Calculated properties

Q: What does r2SCAN meta-GGA give for Si on As's site next to interstitial H in zinc-blende GaAs (space group F-43m) (charge 0, nearly C3v symmetry, atom: the defect's H, with 1 Si and 1 Ga as neighbours)?
A: The ∠Si–H–Ga is 178 deg.